tetragonal ScSiGeTaO₈ (space group I4̄m2) by r²SCAN -> theoretical widest DOS gap near the Fermi level E_F 4.276 eV, theoretical energy gap between occupied and unoccupied states 4.276 eV
rhombohedral CaLi₄Sb₂ (space group R3̄m), manganese at the lithium position (11-fold site), 1-in-28 replacement by HSE06+SOC (remark: doubtful: the k-mesh, or the interpolation on it, may be too coarse) -> theoretical widest DOS gap near the Fermi level E_F 0.625 eV, total spin moment m_s of the cell 3.996 Bohr magnetons
PtS (space group P42/m), Mg substituting for Pt (site 3 of 3), 1 in 16 by DSH -> theoretical widest DOS gap near the Fermi level E_F 1.332 eV, theoretical energy gap between occupied and unoccupied states 1.332 eV; vs experiment: undoped PtS (P42/mmc): optical gap = 0.8 eV (300 K, direct)
geikielite (magnesium titanium trioxide) by GW (G0W0@r2SCAN) -> theoretical widest DOS gap near the Fermi level E_F 5.912 eV, theoretical energy gap between occupied and unoccupied states 5.912 eV; vs experiment: band gap = 3.7 eV (298 K)
β-OsP4 (space group P-1), S substituting for P (site 4 of 6), 1 in 36 by HSE06 (remark: doubtful: the cell isn't fully relaxed) -> theoretical widest DOS gap near the Fermi level E_F 0.974 eV, theoretical energy gap between occupied and unoccupied states 0.974 eV, total spin moment m_s of the cell 1 Bohr magnetons, highest spin magnetic moment among all atomic sites 0.291 Bohr magnetons; vs experiment: undoped OsP4 (h, triclinic, P-1): band gap = 0.6 eV (powder, 450 to 500 K, thermal gap, twice the resistivity activation energy, resistivity vs temperature)
monoclinic AlNaSe₂ (space group C2/c) by PBEsol -> theoretical widest DOS gap near the Fermi level E_F 2.490 eV, theoretical energy gap between occupied and unoccupied states 2.490 eV
La3MnAlS7 (space group P63) by HSE06 (remark: not the ground state) -> theoretical widest DOS gap near the Fermi level E_F 2.671 eV, theoretical energy gap between occupied and unoccupied states 2.671 eV, highest spin magnetic moment among all atomic sites 4.500 Bohr magnetons
triclinic Li₉Cs₆S₂Br₁₃ (space group P1), dopants on mutually distant sites by HISS (remark: doubtful) -> theoretical widest DOS gap near the Fermi level E_F 2.950 eV
SbBO₃, titanium at the antimony position in a sheet, 1-in-6 replacement by BEEF-vdW (remark: doubtful) -> theoretical widest DOS gap near the Fermi level E_F 2.267 eV
cubic aluminium trifluoride, neutral aluminum self-interstitial, 64-atom supercell by r²SCAN -> theoretical widest DOS gap near the Fermi level E_F 4.481 eV, theoretical energy gap between occupied and unoccupied states 0.000 eV; vs experiment: undoped AlF3 (R-3c): band gap = 11.0 eV (approximate value)
langasite-type Sr₃Fe₃Si₂NbO₁₄, gallium at the silicon position, 1-in-6 replacement by r2SCAN0 (remark: not the ground state; doubtful: the k-mesh, or the interpolation on it, may be too coarse) -> theoretical widest DOS gap near the Fermi level E_F 3.320 eV
orthorhombic HfBa₂OS₃ (space group Immm), arsenic at the sulfur position (next to 1 Hf), 1-in-15 replacement by HSE06 -> theoretical widest DOS gap near the Fermi level E_F 1.432 eV, theoretical energy gap between occupied and unoccupied states 1.432 eV, total spin moment m_s of the cell 1 Bohr magnetons, highest spin magnetic moment among all atomic sites 0.520 Bohr magnetons
tetragonal Li₈N₂Te (space group I4₁md), phosphorus at the tellurium position, 1-in-4 replacement by HSE06 -> theoretical widest DOS gap near the Fermi level E_F 3.233 eV, theoretical energy gap between occupied and unoccupied states 0.000 eV
triclinic sodium orthotitanate (space group P1̄), neutral sodium-site vacancy (site 3 of 4), 36-atom supercell by DD-RSH-CAM -> theoretical widest DOS gap near the Fermi level E_F 3.721 eV, theoretical energy gap between occupied and unoccupied states 2.962 eV, total spin moment m_s of the cell 1 Bohr magnetons, highest spin magnetic moment among all atomic sites 0.784 Bohr magnetons
orthorhombic SrN₆ (space group Fddd), sulfur at the nitrogen position (3-fold site), 1-in-36 replacement by HSE06 (remark: doubtful: the cell isn't fully relaxed) -> theoretical widest DOS gap near the Fermi level E_F 2.608 eV, theoretical energy gap between occupied and unoccupied states 2.608 eV, total spin moment m_s of the cell 1 Bohr magnetons, highest spin magnetic moment among all atomic sites 0.194 Bohr magnetons
orthorhombic SnBePAs (space group I2₁2₁2₁), germanium at the tin position, 1-in-8 replacement by r²SCAN -> theoretical widest DOS gap near the Fermi level E_F 0.938 eV, theoretical energy gap between occupied and unoccupied states 0.938 eV